| Formula | Space group | Theory | E_form [eV/atom] |
|---|---|---|---|
| Pd3Se4 | C2/m | hybrid DFT (HSE06) | -0.33 |
| Sr4Pd2LiCuAs4 | Imm2 | DFT-PBEsol | -0.93 |